First-principles data

At the ωB97M-V/C-PCM//B3LYP-D4 level, Si–N bond cleavage by aqueous HF2⁻ in the silicon nitride cluster model Si(NH2)2(OH)-NHSiH3 (1 further explicit water, etchant at 1 M, a competing associative pathway, the lowest found being a different one) (remark: this method missed its lab check; with so few waters the barrier may be far off; ωB97M-V's Si-N barriers are far below those from measured etch rates) shows a Gibbs free energy barrier at 25 °C (largest rise from the reactants or any preceding minimum) of 78.0 kJ mol⁻¹.

At the DD-PBE0 on HSE06 geometries level, Ga on Zr's site next to a vacancy of O in monoclinic ZrO2 [P21/c] (charge -2, spin 1/2, on the O site with 3 Zr at a mean 2.09 Å, about C1 symmetry, nucleus: Zr with 7 O at 2.05 to 2.28 Å, 3.38 Å from the atom with the most spin) shows a Voronoi spin population of the atom of 0.050 electrons.

At the HSE level, aluminum-site calcium next to aluminum-site zirconium in α-aluminum oxide [R-3c] (charge +2, spin 1, about C1 symmetry, nucleus: Al with 6 O at 1.80 to 2.19 Å, 2.19 Å from the atom with the most spin) (remark: the isotropic part lacks core polarization) shows a smallest-magnitude principal component of A(²⁷Al) of -10.8 MHz, an intermediate-magnitude principal value of the ²⁷Al hyperfine tensor of -11.5 MHz and a ²⁷Al principal hyperfine constant Aii (largest in magnitude) of -11.8 MHz.

At the ωB97M-V//r2SCAN+rVV10 level, the etch step *TiCl + HCl(g) → *TiCl-Cl + H (on 1 O) (HCl splitting its H-Cl bond; once the site has reacted with 1 HCl) on bare TiO2 anatase (001) (1.28 nm² surface cell) (remark: not checked against measurements; the surface is metastable, as it has a lower form) shows an adsorption energy before reaction (negative if bound) of -0.25 eV.

At the ωB97M-V//ωB97X-D3(BJ) level, the electron-induced cleavage of a free Cr(CO)4(OH2) molecule into neutral Cr(CO)3(OH2), the CO⁺ fragment ion and 2 outgoing electrons (remark: not checked against measurements) shows a thermodynamic threshold (T = 0 K) of 15.61 eV.

At the HSE level, titanium-site aluminum next to an interstitial hydrogen atom in tetragonal STO [I4/mcm] (charge +1, spin 1/2, about C1 symmetry, nucleus: O with 1 H at 1.82 Å, 1 Al at 1.89 Å, 1 Ti at 2.22 Å and 3 Sr at 2.71 to 2.86 Å, 2.37 Å from the atom with the most spin) (remark: some of the distortion may be the host's own) shows an isotropic part of the ¹⁷O hyperfine tensor of -44.9 MHz, a uniaxial hyperfine constant b of the oxygen-17 nucleus (A∥ = a + 2b) of -66.0 MHz, a CQ(¹⁷O) of -6.68 MHz, an asymmetry parameter η of 0.28, a Voronoi spin population of the atom of 0.418 electrons and a l = 0 projected spin population in the atom's PAW sphere of 0.009 electrons.

According to PBE0-D3(BJ)//ωB97X-D3(BJ), the gas-phase reaction Hf(CH3O)(MeCp)2(CH3) + cyclo[NHSiH2NHSiH2] → Hf(NHSiH2NHSiH2(cyclo[C(CH3)CHCHCHCH]))(CH3O)(MeCp)(CH3) (second reactant: a molecular model of a silazane ring of two Si; surface modeled: silicon nitride) (remark: not checked against measurements; another of the model's groups binds in the highest saddle, which may lie too low; a structure keeps a stray imaginary mode; part of the path wasn't followed, so the barrier may be higher) has a Δ‡H at 298 K (singlet PES, referenced to separated reactants) of 71.1 kJ mol⁻¹.

At the RPBE//rev-vdW-DF2 level, the reaction Cu(CH3C(O)CHC(CH2)O)(P(CH3)3)* → Cu(P(CH3)3)* + CH3C(O)CHC(CH2)O* on Al/Cu-terminated θ-CuAl2(101) (remark: this method puts whole depositions too far uphill) shows a reaction energy with each species adsorbed separately of -0.89 eV.

At the r2SCAN+rVV10 level, Ti-site co-substituted α-PbO2-type TiO2 (1 B + 1 Ta, 16-f.u. cell) (most stable arrangement identified, cell fully relaxed at 0 GPa) (remark: this method missed its lab check; the rutile cell can't hold a distortion that may lower it; these methods wrongly put other TiO2 phases below rutile; the α-PbO2-type cell's phonons weren't tested) shows an energy relative to rutile of -10.1 meV per formula unit.

According to PBEsol on HSE06 geometries, oxygen-site nitrogen next to oxygen-site nitrogen in hexagonal lanthana [P-3m1] (charge +1, spin 1/2, on the O site with 6 La at a mean 2.73 Å and the O site with 4 La at a mean 2.39 Å, about Cs symmetry, nucleus: La with 6 O at 2.35 to 2.78 Å and 1 N at 2.65 Å, 2.65 Å from the atom with the most spin) (remark: this charge is never the stable one) has a Voronoi spin population of the atom of 0.025 electrons.

At the transition-state theory on rev-vdW-DF2 with r2SCAN+rVV10's prefactor level, a single Ni adatom on monolayer h-BN under 3% of biaxial tension (remark: the same calculation in r2SCAN+rVV10 missed its lab check on barriers) shows a hopping rate per path in the easiest direction at 25 °C of 1.1e+06 s⁻¹, a hopping rate per path in the easiest direction at 100 °C of 2.2e+07 s⁻¹, a hopping rate per path in the easiest direction at 250 °C of 6.2e+08 s⁻¹ and a hopping rate per path in the easiest direction at 400 °C of 4e+09 s⁻¹.

According to optB88-vdW on rev-vdW-DF2 geometries, an ordered monolayer of the thiol C11H25NS (R-SH → RS* + ½ H2, R = 11-aminoundecyl) on pristine NiAl(110) (surface density 4.33 molecules per nm², 1 in each cell) (remark: this kind of calculation missed its lab check; such changes were mostly too negative; noisy by about 0.05 eV) has a work function change upon coating of -2.43 eV.